First-principles data

Q: What does r2SCAN give for YbFe₂P₂ [#139]?
A: The partial DOS of Yb 5d states at EF per eV and Yb atom is 0.34, the partial DOS of Yb 4f states at EF per eV and Yb atom is 0.94, the partial DOS of Fe 3d states at EF per eV and Fe atom is 0.64 and the partial DOS of P 3p states at EF per eV and P atom is 0.10.

Task: estimate the r²SCAN+U result for AgFeV2O7 [P-1].
Answer: C44 54.0 GPa, C55 32.1 GPa, C66 32.7 GPa, C14 4.6 GPa, C15 2.7 GPa and C16 1.4 GPa